Crystal; Space group; System; Method; Computed VBM–CBM gap [eV]
tetragonal HfSi2N4; I-42d; -; HSE06@PBE; 4.26
orthorhombic Re2FeCu; Pmm2; -; PBEsol; 0.00
monoclinic AgSbCl4; C2/m; (100)-plane biaxial strain: +3%, cell clamped out of plane; PBE0; 3.46
monoclinic Cu3GeO4; Cm; -; rVV10; 0.00